Calculations on SiO₂–ZnO glass (60 mol% SiO₂, 40 mol% ZnO) with r2SCAN+rVV10 (remark: a learned potential made the glass; this method failed its lab check; its conductivities tend to be low) yield a thermal conductivity (Allen-Feldman, 600 K) of 0.817 W/mK.

Calculations on ZrO₂–ZnO–Nb₂O₅–TeO₂ glass (79 mol% ZrO₂, 13.3 mol% ZnO, 2.6 mol% Nb₂O₅, 5.1 mol% TeO₂) with r2SCAN+rVV10 (remark: a learned potential made the glass; this method failed its lab check; its conductivities tend to be low) yield a thermal conductivity (Allen-Feldman, 600 K) of 1.12 W/mK.